Computed values

Au2HPS4 (P1), +3% biaxial strain in the (001) plane
functional: r2SCAN+D3(BJ)
total (electronic + ionic) dielectric constant: 6.2

Hf2N2Se (#71)
functional: r2SCAN
volume: 17.3 Å3/atom

Ta2Mg3CaN6 (#1), on the lattice of CaMg3As2N6
functional: optB86b-vdW
computed band gap E_g: 2.99 eV

Mg3Hf2TiIr3Ga3 (Imm2), +1.2% biaxial strain in the (001) plane
functional: HISS
computed E_g (direct): 1.802 eV

MgLaNi2Bi2 (P-3m1)
functional: PBEsol
volume: 21.0 Å3/atom

AlGa2Pd2 (#164)
functional: PBEsol
remark: without LO-TO splitting
maximum zone-center phonon frequency (no LO-TO splitting): 311 cm^-1

ordered In2S2Te0.5Se0.5 (#44)
functional: PET-OMAD-S (machine-learned potential)
volume: 30.8 Å3/atom

ordered Cs0.5Rb0.5NaTiO3 (#38), +3.6% uniaxial strain along [100], other dimensions held
functional: PBEsol
remark: without LO-TO splitting
maximum zone-center phonon frequency (no LO-TO splitting): 797 cm^-1